{"formula": "triclinic C9H5N", "sg": "P-1, no. 2", "xc": "HSE06+D3", "calculated band gap [eV]": 3.95}